Calculations on johachidolite CaAlB₃O₇ with Boltzmann equation in r2SCAN yield a wave-like tunneling fraction of the lattice thermal conductivity at 300 K from the Boltzmann transport equation with r2SCAN of 7.28 %, a κL,max/κL,min at 300 K (r2SCAN, BTE) of 1.24, a lattice thermal conductivity along the least conductive direction at 300 K (r2SCAN) of 8.90 W m⁻¹ K⁻¹, a mean relative phonon linewidth at 300 K (BTE, r2SCAN) of 1.45 % and an average lattice thermal conductivity at 300 K from the Boltzmann transport equation with r2SCAN of 10.09 W m⁻¹ K⁻¹.
Calculations on Ge₅Te₃SeS [R3m] with HSE06 yield a theoretical E_gap of 0.68 eV.
Calculations on FeAl₂Si(112) [P4₂/mnm] with r2SCAN yield a γ_surf of 1.52 J/m².
Calculations on HgBe₄Te₅ [I4̄m2] with r2SCAN yield a shear modulus of 33 GPa and an E of 82 GPa.